tetragonal Sc-Ni-Pd compound Sc2NiPd (P4/mmm)
functional: r2SCAN
reflectance (λ = 450 nm): 31 %
reflectance (λ = 550 nm): 38 %
reflectance (λ = 633 nm): 46 %
reflectance (λ = 650 nm): 48 %